Computed values

harmonic transition-state theory on optB88-vdW//rev-vdW-DF2 run on surface step NH₃* + O* → NH₂* + OH* on the (211) face of rhodium (remark: the same calculation in rev-vdW-DF2 missed its lab check on barriers; a lower minimum lies just before the saddle) finished: log10(k_f/s⁻¹) at 200 °C, per site at unit coverages = 4.9, log10(k_f/s⁻¹) at 300 °C, per site at unit coverages = 6.1, log10(k_f/s⁻¹) at 400 °C, per site at unit coverages = 7.0
harmonic transition-state theory on rev-vdW-DF2 run on the reaction MoO(NH)Cl2* → MoO(NH)Cl* + Cl* on Mo/N-terminated β-Mo2N(001) (remark: this method missed its lab check on barriers; the program warned about an electronic state) finished: log₁₀ of the forward rate constant k_f (s⁻¹) at 200 °C = 9.0, log₁₀ of the forward rate constant k_f (s⁻¹) at 300 °C = 9.7, log₁₀ of the forward rate constant k_f (s⁻¹) at 400 °C = 10.2, log10(k_rev/s⁻¹) at 300 °C, per site at unit coverages = 11.9
harmonic transition-state theory on r²SCAN+rVV10//rev-vdW-DF2 run on the reaction Mo((CH3)3CN)2Cl2* + BH2* → Mo((CH3)3CN)2Cl* + BH2Cl* on Mo(110) (remark: the same calculation in rev-vdW-DF2 missed its lab check on barriers) finished: log10(k_f/s⁻¹) at 200 °C, per site at unit coverages = 1.3, log10(k_f/s⁻¹) at 300 °C, per site at unit coverages = 3.2, log10(k_f/s⁻¹) at 400 °C, per site at unit coverages = 4.5, log10(k_rev/s⁻¹) at 300 °C, per site at unit coverages = 11.3
harmonic transition-state theory on optB88-vdW//rev-vdW-DF2 run on the reaction cyclo[SiSiSi]* → SiSiSi* on Ru(0001) (remark: the same calculation in rev-vdW-DF2 missed its lab check on barriers; an adsorbate's atoms are at most weakly bonded to each other) finished: log₁₀ of the forward rate constant k_f (s⁻¹) at 200 °C = 9.3, log₁₀ of the forward rate constant k_f (s⁻¹) at 300 °C = 9.9, log₁₀ of the forward rate constant k_f (s⁻¹) at 400 °C = 10.4, log10(k_rev/s⁻¹) at 300 °C = 11.0
harmonic transition-state theory on r²SCAN+rVV10//rev-vdW-DF2 run on dissociation of adsorbed CH₃CO into adsorbed CH₂CO and H on CO-precovered Ir(111) (7.8 CO per nm²), 1.03 nm² surface supercell (remark: the same calculation in rev-vdW-DF2 missed its lab check on clean surfaces' barriers; the layer rearranges into a higher form than its reference, and a lower one may exist) finished: log₁₀ of the forward rate constant k_f (s⁻¹) at 200 °C = 0.4, log₁₀ of the forward rate constant k_f (s⁻¹) at 300 °C = 2.5, log₁₀ of the forward rate constant k_f (s⁻¹) at 400 °C = 4.0, log10(k_rev/s⁻¹) at 300 °C, per site at unit coverages = 7.0
harmonic transition-state theory on rev-vdW-DF2 run on HCO_ads → CO_ads + H_ads on silicon-terminated tetragonal MoSi₂(112) (remark: this method missed its lab check on barriers) finished: log₁₀ of the forward rate constant k_f (s⁻¹) at 200 °C = 3.6, log₁₀ of the forward rate constant k_f (s⁻¹) at 300 °C = 5.6, log₁₀ of the forward rate constant k_f (s⁻¹) at 400 °C = 6.9, log10(k_rev/s⁻¹) at 300 °C, per site at unit coverages = 5.2
harmonic transition-state theory on RPBE//rev-vdW-DF2 run on the reaction Ru(Cp)* → Ru(cyclo[CCHCHCHCH])* + H* on Ru/Si-terminated CsCl-type RuSi(110) finished: log₁₀ of the forward rate constant k_f (s⁻¹) at 200 °C = -4.9, log₁₀ of the forward rate constant k_f (s⁻¹) at 300 °C = -1.9, log₁₀ of the forward rate constant k_f (s⁻¹) at 400 °C = 0.2, log10(k_rev/s⁻¹) at 300 °C, per site at unit coverages = 6.5
harmonic transition-state theory on optB88-vdW//rev-vdW-DF2 run on the reaction CHNH* → CNH* + H* on Si-terminated NiSi2(111) (remark: the same calculation in rev-vdW-DF2 missed its lab check on barriers) finished: log₁₀ of the forward rate constant k_f (s⁻¹) at 200 °C = 2.7, log₁₀ of the forward rate constant k_f (s⁻¹) at 300 °C = 4.5, log₁₀ of the forward rate constant k_f (s⁻¹) at 400 °C = 5.8, log10(k_rev/s⁻¹) at 300 °C, per site at unit coverages = 8.5
harmonic transition-state theory on RPBE//rev-vdW-DF2 run on elementary step AlHBr* + * → AlH* + Br* on Al₃Ti(110) with Al termination finished: log₁₀ of the forward rate constant k_f (s⁻¹) at 200 °C = 9.9, log₁₀ of the forward rate constant k_f (s⁻¹) at 300 °C = 10.4, log₁₀ of the forward rate constant k_f (s⁻¹) at 400 °C = 10.8, log10(k_rev/s⁻¹) at 300 °C, per site at unit coverages = 12.1
harmonic transition-state theory on r²SCAN+rVV10//rev-vdW-DF2 run on reaction AlCpCl2* → AlCl2* + (Cp)* on Al-terminated θ-CuAl2(001) (remark: the same calculation in rev-vdW-DF2 missed its lab check on barriers) finished: log₁₀ of the forward rate constant k_f (s⁻¹) at 200 °C = 8.0, log₁₀ of the forward rate constant k_f (s⁻¹) at 300 °C = 8.5, log₁₀ of the forward rate constant k_f (s⁻¹) at 400 °C = 8.9, log10(k_rev/s⁻¹) at 300 °C, per site at unit coverages = 7.7, log₁₀ of the surface reaction probability per collision from the gas phase at 300 °C = 0.0
harmonic transition-state theory on optB88-vdW//rev-vdW-DF2 run on WCl₂_ads → WCl_ads + Cl_ads on silicon-terminated tetragonal WSi₂(112) (remark: the same calculation in rev-vdW-DF2 missed its lab check on barriers) finished: log₁₀ of the forward rate constant k_f (s⁻¹) at 200 °C = 12.4, log₁₀ of the forward rate constant k_f (s⁻¹) at 300 °C = 12.4, log₁₀ of the forward rate constant k_f (s⁻¹) at 400 °C = 12.4, log10(k_rev/s⁻¹) at 300 °C, per site at unit coverages = 8.5
harmonic transition-state theory on r²SCAN+rVV10//rev-vdW-DF2 run on elementary step CH₃* → CH₂* + H* over the silicon-terminated (021) facet of C49-phase TiSi₂ (axis convention a < c < b) (remark: the same calculation in rev-vdW-DF2 missed its lab check on barriers) finished: log₁₀ of the forward rate constant k_f (s⁻¹) at 200 °C = 3.5, log₁₀ of the forward rate constant k_f (s⁻¹) at 300 °C = 5.1, log₁₀ of the forward rate constant k_f (s⁻¹) at 400 °C = 6.3, log10(k_rev/s⁻¹) at 300 °C, per site at unit coverages = 8.0
harmonic transition-state theory on r²SCAN+rVV10//rev-vdW-DF2 run on elementary step CH₃C(C)O* + * → CH₃CC* + O* on RuAl(100) with Al termination (remark: the same calculation in rev-vdW-DF2 missed its lab check on barriers) finished: log₁₀ of the forward rate constant k_f (s⁻¹) at 200 °C = -3.9, log₁₀ of the forward rate constant k_f (s⁻¹) at 300 °C = -0.9, log₁₀ of the forward rate constant k_f (s⁻¹) at 400 °C = 1.2, log10(k_rev/s⁻¹) at 300 °C, per site at unit coverages = 2.9
harmonic transition-state theory on r²SCAN+rVV10//rev-vdW-DF2 run on SiH₂(CH₃)₂* fragmentation step giving SiH₂CH₃* + CH₃* on an Cu(111) slab (remark: the same calculation in rev-vdW-DF2 missed its lab check on barriers; only an estimate, as no saddle converged) finished: log₁₀ of the forward rate constant k_f (s⁻¹) at 200 °C = 2.2, log₁₀ of the forward rate constant k_f (s⁻¹) at 300 °C = 4.0, log₁₀ of the forward rate constant k_f (s⁻¹) at 400 °C = 5.3, log10(k_rev/s⁻¹) at 300 °C, per site at unit coverages = 6.9, log₁₀ of the surface reaction probability per collision from the gas phase at 300 °C = -4.6
harmonic transition-state theory on RPBE//rev-vdW-DF2 run on the reaction Ti(CH3CH(CH3)O)2(NH)* + H* → Ti(CH3CH(CH3)O)(NH)* + CH3CH(CH3)OH* on N/Ti-terminated TiN(100) (remark: the saddle is only one stage's, and another may be higher; DFT didn't follow the whole path) finished: log10(k_f/s⁻¹) at 200 °C, per site at unit coverages = -4.8, log10(k_f/s⁻¹) at 300 °C, per site at unit coverages = -1.8, log10(k_f/s⁻¹) at 400 °C, per site at unit coverages = 0.3